Simulation summary

| formula | space group | theory | electron effective mass [m_e] |
|---|---|---|---|
| Ca3Te2Se | Immm | r2SCAN+rVV10 | 0.38 |
| F5Mn6O7 | P1 | r2SCAN+U | 1.30 |
| Ac2Rb2S6Zr | C2/m | r2SCAN+rVV10 | 0.90 |
| Al2SiTe | I-42d | r2SCAN+rVV10 | 0.40 |
| B2Cu5O10Sn | P2_1/c | r²SCAN | 2.00 |
| Ca4MnN4 | P-1 | r²SCAN | 3.30 |
| Rb3BiO3 | P213 | r²SCAN | 1.80 |
| Rb2NaNbTe4 | I-42m | r2SCAN+rVV10 | 0.85 |